{"compound": "Zr3Y2N6", "space_group": "No. 12", "method": "r2SCAN", "atomic volume [Å³/atom]": 14}